At the PBEsol, harmonic level, tetragonal ScAu₄ [I4/m] (element: Au) shows an Au RMS thermal displacement per Cartesian direction at 298 K from PBEsol of 0.081 Å.